compound, symmetry, system, functional, remark, result
AgGaSiSe4, I-4, self-trapped electron, r²SCAN+rVV10, no self-trapped carrier was found, self-trapping energy 0.00 eV
tetragonal lithium scandium oxide, "I41/amd, #141", small hole polaron, r2SCAN meta-GGA, -, self-trapping energy 0.43 eV; height of the level above the top of the valence band 1.51 eV; lattice deformation energy 1.08 eV; activation energy for hopping 0.06 eV
monoclinic C18H32CdN6O8, "C2, #5", small hole polaron, r²SCAN+rVV10, -, self-trapping energy 0.93 eV; height of the level above the top of the valence band 2.45 eV; lattice deformation energy 1.52 eV; activation energy for hopping 0.63 eV
cubic perovskite barium zirconium oxide, -, small hole polaron, r2SCAN meta-GGA, -, self-trapping energy 0.35 eV; height of the level above the top of the valence band 1.35 eV; lattice deformation energy 1.00 eV; activation energy for hopping 0.08 eV